Simulation summary

| compound | space group | case | functional | calculated energy gap [eV] |
|---|---|---|---|---|
| HfSnPt$_2$Se$_8$ | P2/m | uniaxially strained by +2.4% along [100] | N12-SX | 0.86 |